| Formula | Symmetry | Case | Method | Maximum PM-phase persistent d-shell moment [μB] | max. d-shell μ_inst [μB] |
|---|---|---|---|---|---|
| Ru2Pt | No. 164 | at 20 GPa | PBEsol+DMFT | 0.989 | 1.806 |